First-principles data

crystal; space group; system; functional; remark; result
Cd dissolved interstitially in amorphous silicon nitride SiN:H with 20% H; -; charge q = +2, E_F − E_VBM = E_g/2, mean of the per-cell minimum-energy sites; HSE06 on r2SCAN geometries; "not checked against measurements; the glass is a bond-switching model"; solution energy (against a free Cd atom) 1.52 eV
amorphous InGaZnO4 of low density (5.53 g/cm³); -; "O atom (bonded to 2 In and 1 Zn; to 3 In and 1 Zn without the defect; 2.39 Å from the defect) at an O vacancy holding one H (charge -1; as H on metal; the missing O was bonded to 3 In and 1 Ga; nearest metals Ga at 2.0 Å, In at 2.2 Å, In at 2.3 Å, In at 2.7 Å and In at 3.0 Å)"; DFT (r2SCAN); "such values missed their lab check; a learned potential made the glass; metals trap two of the electrons, and in HSE06 such forms are almost never as stable as charge +1"; "quadrupole coupling C_Q of ¹⁷O 3.11 MHz; field-gradient asymmetry η 0.89"
solid In(hfac)(Me)2; -; molecular crystal, SG I41/a, 8 f.u./primitive cell, disordered structure treated as ordered; rev-vdW-DF2; "this method missed its lab check on differences between like compounds; the volume may be wrong, to judge by measurements; a free molecule has an imaginary mode"; change in zero-point energy on sublimation -4.1 kJ/mol
MoF3Cl2⁺ formation from gas-phase MoF4Cl2 (e⁻ + MoF4Cl2 → MoF3Cl2⁺ + F + 2e⁻); -; -; PBE0-D3(BJ)//ωB97X-D3(BJ); not checked against measurements; thermochemical threshold energy at 0 K 12.67 eV
monoclinic HfO2; P21/c; La on Hf's site, net spin 1 μB at charge 0 and 0 μB at charge -1; r2SCAN + one-dimensional multiphonon theory with HSE06 coupling; "the host also self-traps holes; from an extrapolated curve; near or past the s-wave limit, so it only shows fast capture; such values missed their lab check badly, and real capture can be far faster"; direct multiphonon capture cross-section at 300 K (hole capture at charge -1) 1.9e-15 cm²
pyrite-type CuSe2; -; r2SCAN-optimized geometry; HSE06 + Boltzmann transport with a constant mean free path; not checked against measurements; "transverse orbital magnetoresistance Δρ/ρ (averaged over three axes, with field times mean free path at 100 T nm) 0.75 %; transverse orbital magnetoresistance Δρ/ρ (averaged over three axes, with field times mean free path at 1000 T nm) 23 %; longitudinal orbital magnetoresistance Δρ/ρ (averaged over three axes, with field times mean free path at 100 T nm) 0.32 %; longitudinal orbital magnetoresistance Δρ/ρ (averaged over three axes, with field times mean free path at 1000 T nm) 5.2 %"
surface step CH2CHCHO* + O* → CHCHCHO* + OH* on the (111) face of copper; -; -; r2SCAN+rVV10//rev-vdW-DF2; not checked against measurements; reaction energy (each species adsorbed separately) 0.03 eV
Rh(C2H4)2Cp adsorbed on Rh(111); -; -; rev-vdW-DF2; -; "shortest bond from adsorbate C to surface Rh 2.24 Å; longest Rh-C bond length within the adsorbate 2.42 Å; longest C-C bond length within the adsorbate 1.48 Å"
4H-SiC; -; W_Si defect, lowest-energy structure taken separately for each charge; DD-r2SCAN; not checked against measurements; "lowest principal value of the elastic dipole (positive if it expands the crystal) (charge 0) 8.1 eV; middle principal value of the elastic dipole (positive if it expands the crystal) (charge 0) 13.4 eV; highest principal value of the elastic dipole (positive if it expands the crystal) (charge 0) 13.4 eV"
beta-Si3N4; P63/m; interstitial Fe, net spin 3 μB at charge -1 and 2 μB at charge -2, in a metastable form at charge -1; HISS; "a lower electronic state was found; one vibration describes it poorly; such values missed their lab check"; "Huang Rhys factor (charge -1, from the geometry of charge -2) 67; effective phonon energy (charge -1, along the -1/-2 configuration coordinate) 20 meV; Huang Rhys factor (charge -2, from the geometry of charge -1) 40; effective phonon energy (charge -2, along the -1/-2 configuration coordinate) 25 meV"
gaseous SeMeBr⁺; -; doublet, cation of: bromo(methyl)selenium; ωB97X-D3(BJ); -; "Hirshfeld charge on the Se atom 0.53 e; Hirshfeld charge on the methyl ligand 0.22 e; Hirshfeld charge on the Br atom 0.25 e; Hirshfeld spin population on the Se atom 0.71; Hirshfeld spin population on the methyl ligand 0.06; Hirshfeld spin population on the Br atom 0.23"
GaAs; F-43m; recoiling As atom, bonded to 4 Ga, 144-atom cell at 0 K, kicked along [0.75 0.4 1], 54° from pointing at a bonded neighbour, on a line that passes 1.3 Å from the As atom 3.8 Å ahead, one trajectory after a recoil of 15.7 eV; r2SCAN molecular dynamics; -; "number of vacant As sites left 1; number of vacant Ga sites left 0.00; number of atoms left out of place (interstitial, shifted or on another element's site) 2; number of atoms that took a like atom's site 0.00; final distance of the struck atom from its site 5.0 Å"
amorphous In-Ga-Zn-O (In:Ga:Zn = 5:1:3); -; "O atom (bonded to 1 In and 3 Zn; 2.95 Å from the defect) at interstitial H (charge +1; as a hydroxyl; nearest metals Zn at 2.6 Å, In at 2.8 Å, Zn at 2.8 Å, In at 2.9 Å and Ga at 3.0 Å)"; LAK on r2SCAN geometries; "such values missed their lab check; a learned potential made the glass; includes a lasting rearrangement of the glass"; quadrupole coupling C_Q of ¹⁷O 1.66 MHz
layered hexagonal phase of Ga0.75Sc0.25N with a lutetium cation fraction of 12.5%, constrained to stay flat; -; cell and ions relaxed to zero stress, single Ga30Sc12Lu6N48 SQS cell; DFT (r2SCAN); not checked against measurements; energy relative to the wurtzite phase 190.7 meV per formula unit
AlN; P63mc; recoiling N atom, wurtzite structure, bonded to 4 Al, 192-atom cell at 0 K, kicked along [-1 0.57 0.43 0.55], 33° from pointing at a bonded neighbour, on a line that passes 1.0 Å from the Al atom 1.6 Å ahead, one trajectory after a recoil of 20.6 eV; PBEsol on r2SCAN geometries; not checked against measurements; potential energy over the perfect crystal's (at the trajectory's highest frame) 16.20 eV
second transition state for Si–Ge bond breaking in SiGe etching by liquid water (cluster model SiH2F-GeH3); -; "3 further explicit waters, in pure water, associative path; at this point: Si-Ge breaks"; ωB97M-V/SMD//B3LYP-D4; -; "Si-Ge Wiberg bond order (bond to the leaving group) 0.15; intrinsic atomic orbital charge on the central Si 1.40 e; intrinsic atomic orbital charge on the leaving Ge -0.36 e"